DFT results

At the PET-OMat-S (machine-learned potential) level, CaFeGe₂Ir (F222, No. 22) (F222 configuration) shows an aggregate shear-wave velocity V_S of 2.577 km/s and a Debye temperature from elastic constants of 328.7 K. At the r2SCAN+SOC level, AsAuSr (P-6m2, No. 187) ((0001)-plane biaxial strain: +2.4%) shows an average DOS within approximately ±0.2 eV of the Fermi level of 0.138 states/eV per atom. According to DFT (r2SCAN), RuPdNi2B2 (Fmm2) (-2.4% biaxial strain in the (010) plane) has a strain energy of 16.13 meV/atom and an average of the two in-plane principal stresses (tension taken as positive) of -11.16 GPa. According to DFT (r2SCAN), Na₅NpO₆ (C2/m, No. 12) ((100)-plane biaxial strain: +0.75%) (remark: doubtful) has a hole eff. mass (directional harmonic avg.) of 3.250 mₑ. According to DFT (PBEsol), CoMnNi₂ (I4/mmm, No. 139) has a lowest zone-center optical phonon frequency (negative if imaginary) of 192.4 cm-1. At the hybrid DFT (HSE06) level, AsCu₃S₄ (P-43m, No. 215) ((001)-plane biaxial strain: -0.8%) shows a theoretical energy band gap of 0.0 eV. Experiment gives unstrained AsCu3S4 (phase not stated) a band gap of 1.24 eV (298 K). At the DFT (r2SCAN) level, S₂SeTeZn₄ (P3m1, No. 156) shows an enthalpy of formation of -0.8 eV per atom. At the DFT (LDA) level, CdMg₇Si₄ (P-43m, No. 215) (remark: doubtful: it includes the strain energy of another functional's geometry) shows an enthalpy of formation of -0.1 eV per atom. According to MACE-MPA-0 (machine-learned potential), CaCdCu4O6 (Pmm2) has a G_Hill of 25.55 GPa, a VRH-averaged elastic modulus E of 68.57 GPa, a Poisson's ratio (Voigt–Reuss–Hill average) of 0.342, a longitudinal acoustic velocity (polycrystalline average) of 4.402 km/s, an aggregate shear-wave velocity V_S of 2.159 km/s and a Debye temperature from elastic constants of 309.5 K. According to DFT (r2SCAN), CS₂ (carbon disulfide) (Cmce, No. 64) (under an applied pressure of 0.5 GPa) has a theoretical direct band gap of 3.091 eV. At the DFT (r2SCAN) level, GeS₂SnTe₂ (P-3m1, No. 164) (remark: doubtful: it includes the strain energy of another functional's geometry) shows an enthalpy of formation of 0.0 eV per atom. According to DFT (PBEsol), Co4AgNi (P-6m2) has an enthalpy of formation of 0.2 eV per atom. According to DFT (r2SCAN), La₂O₂P (I4/mmm, No. 139) has a crystallographic density D_x of 5.438 g/cc, a mean NN distance of 2.574 Å, a cell length a of 3.955 Å, a lattice constant c of 13.30 Å and a mean distance d_avg of the 20 nearest atoms from the P site of 3.728 Å. At the DFT (PBEsol) level, HgMg₃S₇Zn₃ (R3m, No. 160) shows a theoretical energy band gap of 1.2 eV. At the DFT (PBEsol) level, Na₃O₄Pu (Fmmm, No. 69) shows a largest local spin magnetic moment μ_spin of 2.618 μ_B. At the DFT (r2SCAN) level, MgTa2O6 (P42/mnm) shows a hole eff. mass (directional harmonic avg.) of 1.965 mₑ. According to DFT (PBEsol), Os4IrCoSi2 (P-4m2) (remark: without LO-TO splitting) has a highest phonon wavenumber at q = 0 (without LO–TO splitting) of 280 cm-1. At the SevenNet-0 (machine-learned potential) level, La₄O₃ (I4/mmm, No. 139) ((001)-plane biaxial strain: -0.5%) shows an atomic volume of 20 A^3/atom. According to DFT (PBEsol), Cd5Zn3Se6Te2 (R3m) has an atomic volume of 27 A^3/atom. At the PET-OMAD-S (machine-learned potential) level, HfNNb₂ (P4/nmm, No. 129) shows an atomic volume of 15 A^3/atom. At the HSE06+D3 level, SeO₂ (selenium dioxide) (Pmc2₁, No. 26) ((100)-plane biaxial strain: +1.5%) shows a cell length a of 5.065 Å, a b-axis length of 4.570 Å, a lattice constant c of 7.919 Å, a crystallographic density D_x of 4.021 g/cc, a mean NN distance of 1.675 Å and a maximum first-shell bond length around oxygen of 1.792 Å. Measurements on unstrained SeO2 (selenolite, tetragonal, P42/mbc) find a density of 4.161 g/cm³ (299 K, X-ray diffraction). According to DFT (LDA), IrV₇ (Im-3m, No. 229) has an incompressibility of 239 GPa. According to TASK, GdWO4 (Cmmm) has a net spin moment of 1.3 μB/atom. At the SevenNet-l3i5 (machine-learned potential) level, BiKO₆Ru₂ (P4/mmm, No. 123) shows an atomic volume of 12 A^3/atom.